| Formula | Space group | Case | Theory | Remark | Result |
|---|---|---|---|---|---|
| ordered Sn0.25Ge0.625Si0.125 | Pm, monoclinic | +4.5% strain along [100], no Poisson relaxation | DFT-PBE | - | elastic strain energy 15.78 meV/atom; uniaxial tensile stress (negative in compression) 4.052 GPa |
| rutile germanium dioxide | - | +1.5% strain along [001], no Poisson relaxation | PET-OMAD-S (machine-learned potential) | - | elastic strain energy 3.366 meV/atom; uniaxial tensile stress (negative in compression) 7.513 GPa |
| La2AlInGeSi | Imm2 | +1.5% uniaxial strain along [100] | PET-OMat-S (machine-learned potential) | - | elastic strain energy 1.165 meV/atom; uniaxial tensile stress (negative in compression) 0.981 GPa |
| alpha-gallium nitride | - | +3% isotropic strain within the (0001) plane | Tersoff (force field) | - | elastic strain energy 25.81 meV/atom; mean in-plane stress (negative in compression) 11.68 GPa |
| BaPbOS | R3m, rhombohedral | [0001] axis strained uniaxially by -2% | MACE-MPA-0 (machine-learned potential) | - | elastic strain energy 1.385 meV/atom; uniaxial tensile stress (negative in compression) -0.882 GPa |
| tungsten trioxide (WO3) | P-421m, tetragonal | [110] axis strained uniaxially by +0.5% | DFT-PBEsol | - | elastic strain energy 0.180 meV/atom; uniaxial tensile stress (negative in compression) 0.847 GPa |
| Ru3Rh2Al5 | P4/mmm, tetragonal | +2% (100) biaxial strain, out-of-plane dimension fixed | DFT-PBE | doubtful: it includes the strain energy of another functional's geometry | elastic strain energy -8.136 meV/atom |
| ordered Cd0.5Zn0.5In2O4 | F-43m, cubic | [001] axis strained uniaxially by +0.75% | DFT-r2SCAN | - | elastic strain energy 0.238 meV/atom; uniaxial tensile stress (negative in compression) 0.793 GPa |
| NaIO2F2 | Cmcm, orthorhombic | -1.2% isotropic strain within the (010) plane | DFT-PBEsol | - | elastic strain energy 1.897 meV/atom; mean in-plane stress (negative in compression) -1.279 GPa |
| ordered LaScSn0.5Si0.5 | I4mm, tetragonal | +0.5% isotropic strain within the (001) plane | MACE-MPA-0 (machine-learned potential) | - | elastic strain energy 0.434 meV/atom; mean in-plane stress (negative in compression) 0.506 GPa |
| rutile titanium dioxide | P42/mnm, tetragonal | +2.4% isotropic strain within the (100) plane | GFN1-xTB (tight binding) | - | elastic strain energy 8.657 meV/atom; mean in-plane stress (negative in compression) 6.242 GPa |
| InGa2N3 | R3, rhombohedral | -1.2% isotropic strain within the (0001) plane | GFN1-xTB (tight binding) | - | elastic strain energy 2.327 meV/atom; mean in-plane stress (negative in compression) -2.223 GPa |
| Cu3Se2Te | P3m1 | -1% biaxial strain in the (0001) plane | PET-OMAD-S (machine-learned potential) | - | elastic strain energy 1.759 meV/atom; mean in-plane stress (negative in compression) -1.387 GPa |
| KYS2 | R-3m | +1% uniaxial strain along [11-20] | PET-OMat-S (machine-learned potential) | - | elastic strain energy 0.627 meV/atom; uniaxial tensile stress (negative in compression) 0.761 GPa |
| ordered Mg0.5Zn0.5SiN2 | Pc, monoclinic | +2% (001) biaxial strain, out-of-plane dimension fixed | PET-MAD-S 1.6+D3(BJ) (machine-learned potential) | - | elastic strain energy 10.92 meV/atom; mean in-plane stress (negative in compression) 8.197 GPa |
| Cd2PI | P3m1 | +3% uniaxial strain along [11-20], other dimensions held | MACE-MPA-0 (machine-learned potential) | - | elastic strain energy 4.702 meV/atom; uniaxial tensile stress (negative in compression) 1.532 GPa |
| ordered Sn0.25Ge0.5625Si0.1875 | Cm, monoclinic | -1% isotropic strain within the (100) plane | TPSS | - | elastic strain energy 2.145 meV/atom; mean in-plane stress (negative in compression) -1.355 GPa |
| V3W4N7 | P3m1 | +0.8% uniaxial strain along [0001] | PET-OMat-S (machine-learned potential) | - | elastic strain energy 1.283 meV/atom; uniaxial tensile stress (negative in compression) 5.101 GPa |
| ZrNb7 | P2/m, monoclinic | -2.25% isotropic strain within the (100) plane | DFT-PBEsol | doubtful | elastic strain energy 7.742 meV/atom |
| Sn4SiGe5 | Imm2 | +1.5% uniaxial strain along [010] | MACE-MPA-0 (machine-learned potential) | - | elastic strain energy 1.078 meV/atom; uniaxial tensile stress (negative in compression) 0.829 GPa |
| w-boron nitride | P63mc, hexagonal | +2% isotropic strain within the (11-20) plane | PBEsol+D3(BJ) | - | elastic strain energy 14.63 meV/atom; mean in-plane stress (negative in compression) 19.57 GPa |
| Sc4AlN5 | R-3m | -2.4% biaxial strain in the (0001) plane | DFT-PBEsol | - | elastic strain energy 21.07 meV/atom; mean in-plane stress (negative in compression) -13.68 GPa |
| CdHgSe2 | P-4m2 | +1% biaxial strain in the (001) plane, other dimensions held | DFT-PBEsol | - | elastic strain energy 1.630 meV/atom; mean in-plane stress (negative in compression) 1.032 GPa |
| Pd2Ni2AuIn5 | Pm, monoclinic | +2% (001) biaxial strain, out-of-plane dimension fixed | PET-MAD-S 1.6 (machine-learned potential) | - | elastic strain energy 10.38 meV/atom; mean in-plane stress (negative in compression) 4.264 GPa |
| CuO | P42/mmc | +1.6% biaxial strain in the (001) plane | PET-MAD-S 1.6 (machine-learned potential) | - | elastic strain energy 3.150 meV/atom; mean in-plane stress (negative in compression) 2.954 GPa |
| hexagonal diamond Si | P63/mmc | +0.5% uniaxial strain along [1-100] | PW91 | - | elastic strain energy 0.253 meV/atom; uniaxial tensile stress (negative in compression) 0.822 GPa |
| ordered Cd0.5Zn0.5Se0.5Te0.5 | R3m, rhombohedral | -1.2% isotropic strain within the (10-10) plane | DFT-PBE | - | elastic strain energy 2.199 meV/atom; mean in-plane stress (negative in compression) -0.943 GPa |
| RuNiGeSi | P21, monoclinic | +1% strain along [010], no Poisson relaxation | PET-OMat-S (machine-learned potential) | - | elastic strain energy 1.063 meV/atom; uniaxial tensile stress (negative in compression) 2.559 GPa |
| ordered Cd0.25Zn0.75S0.75Se0.25 | P3m1, trigonal | +4.5% isotropic strain within the (0001) plane | vdW-DF | - | elastic strain energy 27.99 meV/atom; mean in-plane stress (negative in compression) 3.805 GPa |
| Ba2LaAg5S6 | C2/m, monoclinic | -2.4% isotropic strain within the (001) plane | CHGNet 0.3.0 (machine-learned potential) | - | elastic strain energy 4.572 meV/atom; mean in-plane stress (negative in compression) -1.276 GPa |
| ordered Sn0.5Si0.5O2 | P2, monoclinic | [010] axis strained uniaxially by -2% | DFT-PBEsol | - | elastic strain energy 0.795 meV/atom; uniaxial tensile stress (negative in compression) -0.622 GPa |
| ordered ZnSe0.875Te0.125 | R3m, rhombohedral | [0001] axis strained uniaxially by +1.5% | PET-OMat-S (machine-learned potential) | - | elastic strain energy 1.553 meV/atom; uniaxial tensile stress (negative in compression) 1.348 GPa |